DFT results

We ran ωB97X-D3(BJ) on gaseous RuBr2⁺ (quartet, cation of: ruthenium dibromide) (remark: a ground state's spin is unsure) and found that its distance from central Ru to ligand Br is 2.241 Å and its bromine–ruthenium–bromine angle is 106 °.
When gaseous RuBr2⁻ (quartet, anion of: ruthenium dibromide) is calculated with ωB97X-D3(BJ), the distance from central Ru to ligand Br is 2.443 Å and the bromine–ruthenium–bromine angle is 179 °.